First-principles data

PBE predicts that Ru7B3 (P63mc) has an E$_{form}$ of -0.13 eV atom⁻¹. r2SCAN gives NaCrP$_{2}$S$_{6}$ (Fdd2, no. 43) a total magnetic moment per atom of 0.30 μB per atom. PBE gives Al$_{2}$Ta$_{4}$O$_{13}$ (C2/m, no. 12) a mass density of 6.69 g/cm^3, a decomposition energy ΔE$_{d}$ (compound minus competing phases) of 16 meV/atom and a crystal binding energy relative to isolated atoms of 7.09 eV atom⁻¹. r2SCAN gives sodium hydroselenide (Cc, no. 9) a shear modulus of elasticity of 3 GPa and a modulus of elasticity in tension of 7 GPa. RPBE gives CaNi$_{3}$In$_{2}$ (P6/mmm, no. 191) (compare: mixture) a RPBE equilibrium volume of 18.61 Å³/atom and a ΔE$_{f}$ (RPBE) of -0.204 eV atom⁻¹. r2SCAN gives BaCdOS (Cmcm, no. 63) a total magnetic moment per atom of 0.00 μB per atom. r2SCAN, harmonic gives lithium hexafluoroplumbate(IV) (P$\bar{3}$1m, no. 162) (element: Pb) a lowest zone-centre optical mode frequency calculated with r2SCAN (negative if imaginary) of 136 cm⁻¹, a frequency of the top phonon branch at Γ at the r2SCAN level, ignoring LO-TO splitting of 516 cm⁻¹, a lowest cell-doubling phonon frequency (r2SCAN, negative if imaginary) of 61 cm⁻¹, a r²SCAN minimum phonon frequency (negative if imaginary, otherwise set to 0) of 0 cm⁻¹, a maximum phonon wavenumber at the r2SCAN level of 573 cm⁻¹ and a r2SCAN phonon frequency averaged over all modes of 285 cm⁻¹. r2SCAN predicts that Mn$_{3}$Ti$_{2}$O$_{8}$ (C2/m, no. 12) has a total magnetic moment per atom of 0.00 μB per atom. r2SCAN gives KLaSn (Pnma, no. 62) a mean atomic volume of 39.2 Å³/atom. r2SCAN gives LuMn$_{2}$Ge$_{2}$ (I4/mmm, no. 139) an E$_{form}$ of -0.50 eV atom⁻¹. r2SCAN+U gives BaLa$_{2}$Ni$_{2}$O$_{6}$ (I4/mmm, no. 139) an E$_{form}$ of -2.65 eV atom⁻¹. PBE gives Dy$_{2}$PtAu$_{3}$In$_{2}$ (R3m, no. 160) a mean atomic volume of 21.1 Å³/atom.